Computed values

BaSrHf2O6 in I-42m, No. 121 by DFT (r2SCAN) → pressure derivative of the band gap 21.7 meV/GPa, computed change in band gap per unit volumetric strain -3.53 eV, computed V(∂E_g^dir/∂V) -3.40 eV, bulk modulus 163 GPa
Sn4SiS6 in Cc, No. 9 by r²SCAN+rVV10 → pressure derivative of the band gap -94.4 meV/GPa, computed change in band gap per unit volumetric strain 2.21 eV, computed V(∂E_g^dir/∂V) 4.17 eV, bulk modulus 23.4 GPa
Y2Se2S in Cmcm, No. 63 by DFT (r2SCAN) → pressure derivative of the band gap -40.2 meV/GPa, computed change in band gap per unit volumetric strain 2.99 eV, computed V(∂E_g^dir/∂V) 2.32 eV, bulk modulus 74.3 GPa
CsK(ClO4)2 in R-3m by DFT (r2SCAN) → pressure derivative of the band gap 168 meV/GPa, computed change in band gap per unit volumetric strain -2.71 eV, computed V(∂E_g^dir/∂V) -2.71 eV, bulk modulus 16.1 GPa